Computed values

DFT-HSE06 gives a tellurium substitutional on oxygen (TeO) in monoclinic hafnium dioxide (P2₁/c) (on the O site with 3 Hf neighbours at a mean 2.08 Å, net spin 1 μB at charge +1 and 0 μB at charge 0) (remark: it has rearranged away from the named sites; one charge is never the lowest (negative U)) a transition level above valence band (+1/0) of 2.67 eV and a transition level below conduction band (+1/0) of 3.05 eV.
r2SCAN+rVV10 with HSE06 band edges predicts that a carbon interstitial (Cᵢ) in γ-indium(II) selenide (R3m) (remark: a lower state may be missing; a charge may not be stable) has a transition level above valence band (+1/0) of 0.09 eV and a transition level below conduction band (+1/0) of 1.07 eV.
DD-r2SCAN gives a carbon interstitial (Cᵢ) in α-aluminium oxide (R-3c) (net spin 1 μB at charge +1 and 0 μB at charge 0, in a metastable form at charge 0) (remark: one charge is never the lowest (negative U)) a transition level above valence band (+1/0) of 5.42 eV and a transition level below conduction band (+1/0) of 4.73 eV.
DFT-HSE06 gives W-site Hf paired with a neighbouring Se vacancy in free-standing ML 2H-WSe₂ (remark: such values missed their lab check) a transition level above valence band (+1/0) of -0.16 eV, a transition level below conduction band (+1/0) of 2.24 eV, a transition level relative to the vacuum level (+1/0) of -5.63 eV, a transition level above valence band (0/-1) of 0.64 eV, a transition level below conduction band (0/-1) of 1.44 eV and a transition level relative to the vacuum level (0/-1) of -4.84 eV.
r2SCAN with HSE06 band edges predicts that a selenium substitutional on oxygen (SeO) in bixbyite indium sesquioxide (remark: an unsure finite-size correction; the carriers may be the host's own; a charge may not be stable; the host's gap may be too narrow) has a transition level above valence band (+6/+4) of 0.44 eV and a transition level below conduction band (+6/+4) of 2.16 eV.
DD-r2SCAN predicts that a calcium substitutional on zirconium (CaZr) in monoclinic zirconium oxide (P2₁/c) (net spin 0 μB at charge 0 and 1 μB at charge -1) (remark: one charge is never the lowest (negative U)) has a transition level above valence band (0/-1) of 1.82 eV and a transition level below conduction band (0/-1) of 4.19 eV.
r2SCAN with HSE06 band edges gives a chromium substitutional on yttrium (CrY) in monoclinic Al₃N₄Y (Cm) (an ordered alloy) (remark: less sure for a partly filled d or f shell; the host's gap may be too narrow; this method missed its lab check) a transition level above valence band (+2/+1) of 1.02 eV, a transition level below conduction band (+2/+1) of 2.69 eV, a transition level above valence band (+1/0) of 2.56 eV, a transition level below conduction band (+1/0) of 1.15 eV, a transition level above valence band (0/-1) of 3.40 eV and a transition level below conduction band (0/-1) of 0.31 eV.
r2SCAN with HSE06 band edges gives a boron interstitial (Bᵢ) in YAG (yttrium aluminum garnet) (Ia-3d) (remark: a lower state may be missing; an unsure finite-size correction; the host's gap may be too narrow) a transition level above valence band (+3/+1) of 4.51 eV and a transition level below conduction band (+3/+1) of 1.75 eV.
G0W0@r2SCAN + r2SCAN+rVV10 relaxation energies gives a zirconium substitutional on molybdenum (ZrMo) in 3R-molybdenum(IV) sulfide (R3m) (remark: less sure for a partly filled d or f shell; not converged with the cell's size; not checked against measurements) a transition level above valence band (-1/-2) of 0.68 eV.
HSE06 on r2SCAN geometries predicts that Ir dissolved interstitially in a-SiCN:H with 39% H (mean over cells' lowest sites) (remark: not checked against measurements; the glass is a bond-switching model) has a transition level above valence band (+3/+1) of 0.10 eV, a transition level above valence band (+1/0) of 2.23 eV and a transition level above valence band (0/-1) of 2.55 eV.
DD-r2SCAN gives Nb on Mg's site in MgO (Fm-3m) (in its lowest form at each charge) (remark: not checked against measurements) a transition level above valence band (+2/+1) of 4.56 eV, a pressure coefficient of the transition level's height above the valence band (+2/+1) of -7 meV/GPa and a pressure coefficient of the transition level's depth below the conduction band (+2/+1) of 72 meV/GPa.
DD-r2SCAN gives a gold interstitial (Auᵢ) in 4H-carborundum (P6₃mc) (net spin 1 μB at charge +2 and 0 μB at charge +1, in a metastable form at charge +1) a transition level above valence band (+2/+1) of 0.64 eV and a transition level below conduction band (+2/+1) of 2.86 eV.
DD-RSH-CAM predicts that O on N's site in alpha-Si3N4 (P31c) (on the 6c site with 3 Si neighbours at a mean 1.73 Å) (remark: this method missed its lab check) has a transition level above valence band (+1/-1) of 4.78 eV and a transition level below conduction band (+1/-1) of 2.47 eV.
DFT-r2SCAN predicts that N_O in amorphous In-Zn oxide (In:Zn = 1:2) (at an O site originally bonded to Zn at 1.96 Å, In at 2.22 Å, In at 2.23 Å, In at 2.26 Å) (remark: a learned potential made the glass; not checked against measurements, and a related check on crystals missed; one site in one model) has a transition level above valence band (+1/-1) of 0.23 eV.
DD-RSH-CAM gives yttrium at a substitutional site (YC) in cubic carbon (Fd-3m) (remark: not converged with the cell's size; this method missed its lab check) a transition level above valence band (+1/0) of 1.21 eV, a transition level below conduction band (+1/0) of 4.35 eV, a transition level above valence band (0/-1) of 2.55 eV and a transition level below conduction band (0/-1) of 3.00 eV.
rev-vdW-DF2 gives substitutional Ti on the Hf site in freestanding 1T-HfS₂ monolayer (remark: such values missed their lab check) a transition level above valence band (+2/0) of -0.65 eV, a transition level below conduction band (+2/0) of 1.88 eV, a transition level relative to the vacuum level (+2/0) of -7.17 eV, a transition level above valence band (0/-1) of 1.28 eV, a transition level below conduction band (0/-1) of -0.06 eV and a transition level relative to the vacuum level (0/-1) of -5.24 eV.
DD-RSH-CAM predicts that interstitial Cl in rutile MgF2 (P42/mnm) (remark: a lower state may be missing; the guest may have taken a host atom's site; the carriers may be the host's own; a charge may not be stable; the host's gap may be too wide; this method missed its lab check) has a transition level above valence band (+3/+2) of 3.66 eV, a transition level below conduction band (+3/+2) of 10.55 eV, a transition level above valence band (+2/+1) of 3.97 eV and a transition level below conduction band (+2/+1) of 10.24 eV.
r2SCAN+rVV10 + spin-orbit coupling predicts that monolayer 1T-HfSe₂ (free-standing) containing O₂_Se (remark: the same atoms are lower as another defect; an unsure charge correction; such values missed their lab check) has a transition level above valence band (+2/0) of -0.70 eV, a transition level below conduction band (+2/0) of 1.48 eV and a transition level relative to the vacuum level (+2/0) of -6.42 eV.
DFT-r2SCAN gives C on Si's site next to interstitial N in diamond cubic Si (Fd-3m) (in its lowest form at each charge) a transition level above valence band (+1/0) of 0.15 eV, a pressure coefficient of the transition level's height above the valence band (+1/0) of -13 meV/GPa and a pressure coefficient of the transition level's depth below the conduction band (+1/0) of -4 meV/GPa.
DFT-r2SCAN gives a vacancy of Si in Si2N2O (Cmc21) (net spin 1 μB at charge +1 and 0 μB at charge 0) (remark: this method missed its lab check) a transition level above valence band (+1/0) of 0.60 eV and a transition level below conduction band (+1/0) of 5.02 eV.
DFT-HSE06 gives Mg on In's site in ZnInGaO4 (R3m) (remark: the host's gap may be too narrow; not checked against measurements) a transition level above valence band (+1/-1) of 0.47 eV and a transition level below conduction band (+1/-1) of 2.56 eV.
r2SCAN+rVV10 predicts that O-for-Se substitution in suspended single-layer SnSe with puckered (phosphorene-like) structure (remark: the carrier is lower when delocalised; an unsure charge correction; such values missed their lab check) has a transition level above valence band (+2/0) of -0.39 eV, a transition level below conduction band (+2/0) of 1.77 eV and a transition level relative to the vacuum level (+2/0) of -5.04 eV.
DFT-HSE06 gives a phosphorus substitutional on oxygen (PO) in cubic scandium(III) oxide (Ia-3) (remark: an unsure finite-size correction; the host's gap may be too narrow; not checked against measurements) a transition level above valence band (+5/+3) of 2.66 eV and a transition level below conduction band (+5/+3) of 3.05 eV.
DFT-r2SCAN predicts that interstitially incorporated Ru in amorphous Nb₂O₅ (mean over cells' lowest sites) (remark: not checked against measurements; a learned potential made the glass; an electronic state is unsure) has a transition level above valence band (+3/+2) of 1.76 eV.
r2SCAN+rVV10 with HSE06 band edges predicts that an iodine substitutional on tellurium (ITe) in zinc telluride (remark: spin-orbit coupling matters here, and is left out; this method missed its lab check) has a transition level above valence band (+1/-1) of 2.09 eV and a transition level below conduction band (+1/-1) of 0.23 eV.
r2SCAN+rVV10 on r2SCAN geometries predicts that an extra Rh atom in amorphous Si3N4 (mean over cells' lowest sites) (remark: not checked against measurements; a learned potential made the glass; the guest binds to a flaw of the glass in some cells; charge or spin leaves the guest in some cells; inside a band) has a transition level above valence band (+3/+2) of -0.24 eV.
r2SCAN with HSE06 band edges gives In on Mg's site in MgAl2O4 spinel (Fd-3m) (remark: the host's gap may be too narrow; this method missed its lab check) a transition level above valence band (+1/0) of 5.88 eV, a transition level below conduction band (+1/0) of 1.31 eV, a transition level above valence band (0/-1) of 6.53 eV and a transition level below conduction band (0/-1) of 0.65 eV.
DFT-HSE06 gives a copper substitutional on zinc (CuZn) in zinc-blende ZnS (F-43m) (in its lowest form at each charge) (remark: not checked against measurements) a transition level above valence band (0/-1) of 1.07 eV, a pressure coefficient of the transition level's height above the valence band (0/-1) of -9 meV/GPa and a pressure coefficient of the transition level's depth below the conduction band (0/-1) of 72 meV/GPa. Measurements on ZnS (zinc blende, F-43m) find a defect level above the valence band of 1.2 eV (for Cu, acceptor).
DFT-r2SCAN gives a gallium substitutional on hafnium (GaHf) in monoclinic hafnium zirconate (Pc) (net spin 1 μB at charge -2 and 0 μB at charge -3) (remark: one charge is never the lowest (negative U); the same atoms are lower as another defect; this method missed its lab check) a transition level above valence band (-2/-3) of 4.42 eV and a transition level below conduction band (-2/-3) of 0.05 eV.
HSE06 on r2SCAN geometries gives interstitially incorporated La in amorphous Ga₂O₃ (mean over cells' lowest sites) (remark: not checked against measurements; a learned potential made the glass; a charge between them is left out, as it didn't stay on the guest) a transition level above valence band (+3/+1) of 3.06 eV.
DFT-HSE06 predicts that a carbon interstitial (Cᵢ) in α-quartz silicon dioxide (net spin 0 μB at charge +2 and 1 μB at charge +1) (remark: the same atoms are lower as another defect; one charge is never the lowest (negative U)) has a transition level above valence band (+2/+1) of 2.96 eV and a transition level below conduction band (+2/+1) of 4.87 eV.
G0W0@r2SCAN + r2SCAN relaxation energies predicts that an arsenic substitutional on aluminum (AsAl) in monoclinic Al₇GaN₈ (Cm) (an ordered alloy, on the 2a site with 4 N neighbours at a mean 1.90 Å) (remark: the host's gap may be too narrow; not converged with the cell's size; not checked against measurements) has a transition level above valence band (+2/0) of 3.38 eV.